DFT results

Task: estimate the PBEsol result for Ac4N2S3 (space group C2/m).
Answer: Debye temperature from elastic constants 220.1 K and harmonic mean of the directional hole effective masses 1.258 m_e

Task: estimate the r2SCAN result for monoclinic WCaO4 (space group P2/c).
Answer: Debye temperature from elastic constants 346.3 K
Experimentally, WCaO4 (tetragonal, I41/a) has a Debye temperature of 349.5 K (293 K, from elastic constants, Hill average of measured adiabatic single-crystal elastic constants).

Task: estimate the PBEsol result for tetragonal Zn2AsI (space group I-42d).
Answer: Debye temperature from elastic constants 209.6 K

Q: What does PBEsol give for orthorhombic AlW3Mo4 (space group Pmmm)?
A: The Debye temperature from elastic constants is 387.9 K.

Q: What does MACE-MPA-0 (machine-learned potential) give for rhombohedral InRu2Fe (space group R-3m)?
A: The Debye temperature from elastic constants is 367.0 K.

Task: estimate the r2SCAN result for Y2C3N6 (space group C2/m).
Answer: Debye temperature from elastic constants 518.7 K

Q: What does MACE-MPA-0 (machine-learned potential) give for rhombohedral Y2La2Ba3O9 (space group R3)?
A: The Debye temperature from elastic constants is 327.1 K.

Task: estimate the PBEsol result for Sc2SnN3 (space group Immm).
Answer: Debye temperature from elastic constants 577.0 K

Task: estimate the PBEsol result for La2Ti2O7 (space group C2/m).
Answer: Debye temperature from elastic constants 314.4 K

Task: estimate the SevenNet-l3i5+D3(BJ) (machine-learned potential) result for orthorhombic Al2NP (space group Pmc21).
Answer: Debye temperature from elastic constants 525.8 K

Task: estimate the PBEsol result for monoclinic Al4N2PSb (space group Pm).
Answer: Debye temperature from elastic constants 467.8 K

Task: estimate the PBEsol result for LiAgTaNbO6 (space group R3).
Answer: Debye temperature from elastic constants 415.1 K

Q: What does GAM give for orthorhombic Ta3AsP2 (space group Fdd2)?
A: The Debye temperature from elastic constants is 426.1 K.

Task: estimate the PBEsol result for monoclinic InPdPt (space group C2/m).
Answer: Debye temperature from elastic constants 265.4 K

Task: estimate the PBEsol result for RbCoF6 (space group R-3m).
Answer: Debye temperature from elastic constants 177.2 K

Task: estimate the LDA result for trigonal Ag2SrS2 (space group P-3m1).
Answer: Debye temperature from elastic constants 259.8 K

Task: estimate the PBEsol result for Al7P2As4Sb (space group R3m).
Answer: Debye temperature from elastic constants 390.7 K

Task: estimate the PET-OMat-S (machine-learned potential) result for B5PAs2Sb2 (space group Imm2).
Answer: Debye temperature from elastic constants 575.2 K

Task: estimate the HSE06 result for Ta2MoIr (space group P4/mmm).
Answer: Debye temperature from elastic constants 309.9 K

Q: What does PBEsol give for Hg3S2Se (space group C2/c)?
A: The Debye temperature from elastic constants is 134.5 K.

Task: estimate the PBEsol result for tetragonal AlMg2NaTe4 (space group I-42m).
Answer: Debye temperature from elastic constants 159.2 K

Task: estimate the r2SCAN result for orthorhombic TlAgSe (space group Pnma).
Answer: Debye temperature from elastic constants 140.9 K

Task: estimate the HSE06 result for monoclinic Pd2Mg3Ca2 (space group C2/m).
Answer: Debye temperature from elastic constants 279.5 K

Q: What does optB86b-vdW give for tetragonal NiV (space group P4/mmm)?
A: The Debye temperature from elastic constants is 495.4 K.